Task: estimate the PET-OMat-S (machine-learned potential) result for ordered CoGe$_{1.5}$Sn$_{0.5}$ (space group Aem2).
Answer: elastic Debye temperature θ$_D$ 331.7 K

Task: estimate the r²SCAN result for Cu$_4$CoSi$_2$S$_7$ (space group C2) (remark: not the ground state).
Answer: elastic Debye temperature θ$_D$ 401.6 K

Q: What does PBEsol give for Zr$_2$Mo$_3$Ge$_4$ (space group P2$_1$/c)?
A: The elastic Debye temperature θ$_D$ is 416.0 K.

Q: What does PET-OMAD-S+D3(BJ) (machine-learned potential) give for ordered In$_{0.6}$Al$_{0.4}$As$_{0.2}$Sb$_{0.8}$ (space group C2)?
A: The elastic Debye temperature θ$_D$ is 221.5 K.